Simulation summary

With harmonic transition-state theory on RPBE//rev-vdW-DF2, we obtain for the reaction Si2H6* → 2 SiH3* on Si-terminated tetragonal MoSi2(112) precovered with 3.6 (Cp) per nm² (periodic surface cell of 1.65 square nanometres) (remark: the layer rearranges into a higher form than its reference, and a lower one may exist; the barrier may be too high, as the path starts above the reactants' lowest state; the search may have missed a lower arrangement of the layer) a common logarithm of the rate constant of the back reaction in s⁻¹ per site, at 300 °C and unit coverages of -2.9.
With harmonic transition-state theory on optB88-vdW//rev-vdW-DF2, we obtain for the reaction Rh(MeCp)(chd)* → Rh(cyclo[C(CH2)CHCHCHCH])(chd)* + H* on Rh(111) (chd: 1,3-cyclohexadiene) (remark: the same calculation in rev-vdW-DF2 missed its lab check on barriers; an adsorbate's ring lies on the surface, and has nearly left its metal) a common logarithm of the rate constant of the back reaction in s⁻¹ per site, at 300 °C and unit coverages of -8.3.
Calculations on H<sub>2</sub>O<sub>2</sub>* dissociation to 2 OH* on the Mo(110) surface covered with 2.9 (CH<sub>3</sub>)<sub>3</sub>CN per nm² (periodic surface cell of 1.75 square nanometres) with harmonic transition-state theory on r2SCAN+rVV10//rev-vdW-DF2 (remark: the same calculation in rev-vdW-DF2 missed its lab check on clean surfaces' barriers; no saddle, as the path falls straight to the products; may be too fast, as any rise to the separated fragments isn't counted; a reactant or product has no intact minimum) yield a common logarithm of the rate constant of the back reaction in s⁻¹ per site, at 300 °C and unit coverages of -36.9.
With harmonic transition-state theory on RPBE//rev-vdW-DF2, we obtain for the cleavage of one Cl atom from adsorbed SiBr<sub>2</sub>Cl<sub>2</sub> to form SiBr<sub>2</sub>Cl* and Cl* on the Sc/Si termination of ScSi(010) (axes chosen so that c < a < b) (remark: it probably has a faster way to split; only an estimate, as no saddle converged; a reactant or product has no intact minimum) a common logarithm of the rate constant of the back reaction in s⁻¹ per site, at 300 °C and unit coverages of -16.6.
With harmonic transition-state theory on r2SCAN+rVV10//rev-vdW-DF2, we obtain for the elementary step SiH<sub>2</sub>Cl<sub>2</sub>* → SiHCl<sub>2</sub>* + H* on the Si termination of CoSi<sub>2</sub>(111) at 5.4 nm⁻² Co precoverage (periodic surface cell of 1.12 square nanometres) (remark: the same calculation in rev-vdW-DF2 missed its lab check on clean surfaces' barriers; may include the slab's own magnetism) a common logarithm of the rate constant of the back reaction in s⁻¹ per site, at 300 °C and unit coverages of 10.7 and a base-10 logarithm of the reactive sticking coefficient at 300 °C of 0.0.
With harmonic transition-state theory on r2SCAN+rVV10//rev-vdW-DF2, we obtain for the reaction SiF* → F* + Si* on Si-terminated tetragonal WSi2(112) precovered with 12.1 O per nm² (1.24 nm² cell) (remark: the same calculation in rev-vdW-DF2 missed its lab check on clean surfaces' barriers; the surface itself rearranges; the layer rearranges into a higher form than its reference, and a lower one may exist; may include a further rebuilding of the surface) a common logarithm of the rate constant of the back reaction in s⁻¹ per site, at 300 °C and unit coverages of 0.9.
Calculations on the surface reaction Si<sub>3</sub>H<sub>8</sub>(ads) → SiH<sub>3</sub>SiH<sub>2</sub>SiH<sub>2</sub>(ads) + H(ads) on Co/Si-terminated CoSi(100) initially covered with 8.5 Cl adatoms per nm² (periodic surface cell of 1.17 square nanometres) with harmonic transition-state theory on RPBE//rev-vdW-DF2 (remark: the surface itself rearranges; the layer rearranges into a higher form than its reference, and a lower one may exist) yield a common logarithm of the rate constant of the back reaction in s⁻¹ per site, at 300 °C and unit coverages of 11.5 and a log10 of the reactive sticking coefficient at 300 °C, neglecting site blocking by the layer of -23.3.
Calculations on Si<sub>2</sub>H<sub>6</sub>_ads → 2 SiH<sub>3</sub>_ads on HfSi(210) (Si termination, b < c < a) with harmonic transition-state theory on optB88-vdW//rev-vdW-DF2 (remark: the same calculation in rev-vdW-DF2 missed its lab check on barriers) yield a common logarithm of the rate constant of the back reaction in s⁻¹ per site, at 300 °C and unit coverages of 8.1 and a base-10 logarithm of the reactive sticking coefficient at 300 °C of 0.0.
With harmonic transition-state theory on optB88-vdW//rev-vdW-DF2, we obtain for splitting of Ru(PF<sub>3</sub>)<sub>5</sub>* into Ru(PF<sub>3</sub>)<sub>4</sub>* and PF<sub>3</sub>* on the (0001) face of ruthenium with preadsorbed iodine at 2.5 × 10¹⁴ cm⁻² (periodic surface cell of 1.59 square nanometres) (remark: the same calculation in rev-vdW-DF2 missed its lab check on clean surfaces' barriers; an adsorbed state may be short-lived; the layer rearranges into a lower form than its reference; the layer has a lower arrangement that the search missed; the search may have missed a lower arrangement of the layer; the saddle is mainly another motion than the bond's breaking; further bonds break past the saddle) a common logarithm of the rate constant of the back reaction in s⁻¹ per site, at 300 °C and unit coverages of -16.5.
With harmonic transition-state theory on RPBE//rev-vdW-DF2, we obtain for the reaction SiCl3F* → SiCl3* + F* on Si/Ti-terminated C54-TiSi2(131) (axes a < b < c) (remark: the path may rise further; only an estimate, as no saddle converged; further bonds break past the saddle) a common logarithm of the rate constant of the back reaction in s⁻¹ per site, at 300 °C and unit coverages of -5.2 and a base-10 logarithm of the reactive sticking coefficient at 300 °C of -6.9.
With harmonic transition-state theory on rev-vdW-DF2, we obtain for the elementary step Si<sub>3</sub>H<sub>8</sub>* → SiH<sub>3</sub>SiHSiH<sub>3</sub>* + H* on the Si termination of NbSi<sub>2</sub>(10-12) at 9.1 nm⁻² Cl precoverage (periodic surface cell of 1.53 square nanometres) (remark: this method missed its lab check on clean surfaces' barriers; the surface itself rearranges; the layer rearranges into a lower form than its reference; the layer rearranges into a higher form than its reference, and a lower one may exist; the layer has a lower arrangement that the search missed; the barrier may be too high, as the path starts above the reactants' lowest state; the search may have missed a lower arrangement of the layer; may include a further rebuilding of the surface) a common logarithm of the rate constant of the back reaction in s⁻¹ per site, at 300 °C and unit coverages of -4.0.
With harmonic transition-state theory on RPBE//rev-vdW-DF2, we obtain for the surface step SiHCl<sub>3</sub>* → SiHCl<sub>2</sub>* + Cl* on the Ni termination of δ-Ni<sub>2</sub>Si(100) (cell axes b < a < c) covered beforehand with 2.9 PF<sub>3</sub> per nm² (periodic surface cell of 1.05 square nanometres) (remark: the layer rearranges into a higher form than its reference, and a lower one may exist) a common logarithm of the rate constant of the back reaction in s⁻¹ per site, at 300 °C and unit coverages of 3.0 and a log10 of the reactive sticking coefficient at 300 °C, neglecting site blocking by the layer of -10.7.
Calculations on the decomposition of adsorbed CHC into adsorbed CH and adsorbed C on Al/Cu-terminated θ-CuAl<sub>2</sub>(101) with harmonic transition-state theory on optB88-vdW//rev-vdW-DF2 (remark: the same calculation in rev-vdW-DF2 missed its lab check on barriers; the surface itself rearranges; the saddle has no imaginary mode on a rigid slab) yield a common logarithm of the rate constant of the back reaction in s⁻¹ per site, at 300 °C and unit coverages of 6.1.
With harmonic transition-state theory on optB88-vdW//rev-vdW-DF2, we obtain for Ni(CH<sub>3</sub>NC(CH<sub>3</sub>)NCH<sub>2</sub>)* → Ni* + CH<sub>3</sub>NC(CH<sub>3</sub>)NCH<sub>2</sub>* on the Al-terminated Ni<sub>2</sub>Al<sub>3</sub>(10-11) surface (remark: the same calculation in rev-vdW-DF2 missed its lab check on barriers; the saddle has no imaginary mode on a rigid slab; a lower minimum than the products' lies just after the saddle) a common logarithm of the rate constant of the back reaction in s⁻¹ per site, at 300 °C and unit coverages of 4.7.
Calculations on the reaction SiH3SiH* → SiH3* + SiH* on Ni/Si-terminated NiSi(010) (axes b < a < c) with harmonic transition-state theory on rev-vdW-DF2 (remark: this method missed its lab check on barriers; a pose with a barely broken bond is lower; the saddle has no imaginary mode on a rigid slab; the saddle is mainly another motion than the bond's breaking) yield a common logarithm of the rate constant of the back reaction in s⁻¹ per site, at 300 °C and unit coverages of 7.8.
With harmonic transition-state theory on RPBE//rev-vdW-DF2, we obtain for adsorbed Ti(CH<sub>3</sub>)Cl splitting into adsorbed TiCl and adsorbed CH<sub>3</sub> on the Al-terminated (110) facet of Al<sub>3</sub>Ti, precovered with 5.7 Al(CH<sub>3</sub>) nm⁻² (periodic surface cell of 1.4 square nanometres) (remark: the layer rearranges into a lower form than its reference; the layer has a lower arrangement that the search missed; the saddle has no imaginary mode on a rigid slab; the search may have missed a lower arrangement of the layer) a common logarithm of the rate constant of the back reaction in s⁻¹ per site, at 300 °C and unit coverages of 6.0.
With harmonic transition-state theory on r2SCAN+rVV10//rev-vdW-DF2, we obtain for the elementary step Si<sub>3</sub>H<sub>8</sub>* → SiH<sub>3</sub>SiHSiH<sub>3</sub>* + H* on the Si termination of Mo<sub>3</sub>Si(110) at 8.9 nm⁻² Cl precoverage (periodic surface cell of 1.35 square nanometres) (remark: the same calculation in rev-vdW-DF2 missed its lab check on clean surfaces' barriers; the layer rearranges into a higher form than its reference, and a lower one may exist; the saddle has no imaginary mode on a rigid slab; the barrier may be too low, as DFT didn't follow the whole path; the saddle is mainly another motion than the bond's breaking) a common logarithm of the rate constant of the back reaction in s⁻¹ per site, at 300 °C and unit coverages of -5.6.
Calculations on Ni(CH<sub>2</sub>CHCH<sub>2</sub>)_ads + H_ads -> Ni_ads + CH<sub>3</sub>CHCH<sub>2</sub>_ads on NiAl(100) (Al-terminated) with harmonic transition-state theory on RPBE//rev-vdW-DF2 yield a common logarithm of the rate constant of the back reaction in s⁻¹ per site, at 300 °C and unit coverages of 2.3.
With harmonic transition-state theory on RPBE//rev-vdW-DF2, we obtain for the reaction Hf(CH3O)(MeCp)2(CH3)* → Hf(MeCp)2(CH3)* + CH3O* on Hf/N-terminated HfN(100) a common logarithm of the rate constant of the back reaction in s⁻¹ per site, at 300 °C and unit coverages of 2.8 and a base-10 logarithm of the reactive sticking coefficient at 300 °C of -20.3.
With harmonic transition-state theory on rev-vdW-DF2, we obtain for the reaction SiH2I2* → SiHI2* + H* on Ru/Si-terminated CsCl-type RuSi(110) precovered with 7.2 Cl per nm² (0.97 nm² cell) (remark: this method missed its lab check on clean surfaces' barriers; the layer rearranges into a higher form than its reference, and a lower one may exist; the surface itself rearranges) a common logarithm of the rate constant of the back reaction in s⁻¹ per site, at 300 °C and unit coverages of 6.2.
With harmonic transition-state theory on r2SCAN+rVV10//rev-vdW-DF2, we obtain for BHBr<sub>2</sub>* dissociation to BBr<sub>2</sub>* + H* at the (110) surface of tungsten (remark: the same calculation in rev-vdW-DF2 missed its lab check on barriers) a common logarithm of the rate constant of the back reaction in s⁻¹ per site, at 300 °C and unit coverages of 7.6.
With harmonic transition-state theory on rev-vdW-DF2, we obtain for the reaction Al(CH3)3* → Al(CH3)2* + CH3* on Al-terminated RuAl(100) precovered with 3.1 (Cp) per nm² (1.61 nm² cell) (remark: this method missed its lab check on clean surfaces' barriers; an adsorbed state may be short-lived; the barrier may be far too high, as the path may not begin at the reactant's lowest pose) a common logarithm of the rate constant of the back reaction in s⁻¹ per site, at 300 °C and unit coverages of -1.3.
Calculations on loss of the cyclo-CH<sub>2</sub>CH<sub>2</sub>CHCHCH<sub>2</sub>CHCHCH ligand from Pt(cyclo-CH<sub>2</sub>CH<sub>2</sub>CHCHCH<sub>2</sub>CHCHCH)(CH<sub>3</sub>)<sub>2</sub>* to the Pt(111) surface, leaving Pt(CH<sub>3</sub>)<sub>2</sub>* with harmonic transition-state theory on r2SCAN+rVV10//rev-vdW-DF2 (remark: the same calculation in rev-vdW-DF2 missed its lab check on barriers) yield a common logarithm of the rate constant of the back reaction in s⁻¹ per site, at 300 °C and unit coverages of 2.2.
With harmonic transition-state theory on RPBE//rev-vdW-DF2, we obtain for the reaction Al(CH3CH(CH2)CH3)3Cl* + Co(tmeda)Cl* → Co(CH3CH(CH2)CH3)(tmeda)Cl* + Al(CH3CH(CH2)CH3)2Cl* on Al/Co-terminated CoAl(110) (tmeda: tetramethylethylenediamine) (remark: a bond is so stretched that an adsorbate may be little more than its pieces; only an estimate, as no saddle converged) a common logarithm of the rate constant of the back reaction in s⁻¹ per site, at 300 °C and unit coverages of -10.5.
With harmonic transition-state theory on r2SCAN+rVV10//rev-vdW-DF2, we obtain for the reaction SiBrI3* → SiI3* + Br* on Si-terminated ZrSi2(021) (axes c < a < b) (remark: the same calculation in rev-vdW-DF2 missed its lab check on barriers; the surface itself rearranges; only an estimate, as no saddle converged) a common logarithm of the rate constant of the back reaction in s⁻¹ per site, at 300 °C and unit coverages of -6.5 and a base-10 logarithm of the reactive sticking coefficient at 300 °C of -0.6.
With harmonic transition-state theory on rev-vdW-DF2, we obtain for N<sub>2</sub>O* → N<sub>2</sub>* + O* on Ir(111) precovered with 7.8 CO/nm² (periodic surface cell of 1.03 square nanometres) (remark: this method missed its lab check on clean surfaces' barriers) a common logarithm of the rate constant of the back reaction in s⁻¹ per site, at 300 °C and unit coverages of -5.2 and a log10 of the reactive sticking coefficient at 300 °C, neglecting site blocking by the layer of -2.2.
Calculations on the reaction SiH3Cl* → SiH2Cl* + H* on Si-terminated IrSi(011) (axes b < a < c) precovered with 2.5 CH2CHCH2 per nm² (periodic surface cell of 1.57 square nanometres) with harmonic transition-state theory on RPBE//rev-vdW-DF2 (remark: the layer rearranges into a higher form than its reference, and a lower one may exist; DFT didn't follow the whole path) yield a common logarithm of the rate constant of the back reaction in s⁻¹ per site, at 300 °C and unit coverages of -7.9 and a log10 of the reactive sticking coefficient at 300 °C, neglecting site blocking by the layer of -14.6.
With harmonic transition-state theory on r2SCAN+rVV10//rev-vdW-DF2, we obtain for H<sub>2</sub>* → 2 H* on Al/Rh-terminated RhAl(110) at 3.0 N(CH<sub>3</sub>)<sub>2</sub> nm⁻² precoverage (periodic surface cell of 1.01 square nanometres) (remark: the same calculation in rev-vdW-DF2 missed its lab check on clean surfaces' barriers) a common logarithm of the rate constant of the back reaction in s⁻¹ per site, at 300 °C and unit coverages of 5.8 and a log10 of the reactive sticking coefficient at 300 °C, neglecting site blocking by the layer of 0.0.
With harmonic transition-state theory on r2SCAN+rVV10//rev-vdW-DF2, we obtain for the dissociation of Mo(HBr)NBr<sub>2</sub>* into MoNBr<sub>2</sub>* and HBr* on Mo/N-terminated β-Mo<sub>2</sub>N(001) (remark: the same calculation in rev-vdW-DF2 missed its lab check on barriers; the saddle has no imaginary mode on a rigid slab) a common logarithm of the rate constant of the back reaction in s⁻¹ per site, at 300 °C and unit coverages of 11.9.